Calculated properties

Crystal; Case; Theory; Remark; Result
interstitial H near the interface of amorphous Al2O3 on amorphous InGaZn4O7; 4.5 Å into the amorphous Al2O3 from interface 1, bonded to 1 O at charge +1, bonded to 2 Al at charge -1; HSE06; "one site in one model; one charge is only metastable; this method missed its lab check"; "(+1/0) charge transition level above the VBM of amorphous InGaZn4O7 5.59 eV; (+1/0) charge transition level below the CBM of amorphous InGaZn4O7 -3.11 eV; (+1/0) charge transition level above the VBM of amorphous Al2O3 5.70 eV; (+1/0) charge transition level below the CBM of amorphous Al2O3 -0.26 eV; (+1/-1) charge transition level above the VBM of amorphous InGaZn4O7 3.71 eV; (+1/-1) charge transition level below the CBM of amorphous InGaZn4O7 -1.24 eV"
nitrogen on the oxygen site near the interface of a-HfO2 on a-InGaZn4O7; d_int = 6.7 Å (in a-InGaZn4O7, from interface #1); HISS; "one site in one model; a metastable level in HSE06; the same calculation in HSE06 missed its lab check"; (0/-1) charge transition level above the VBM of amorphous InGaZn4O7 2.14 eV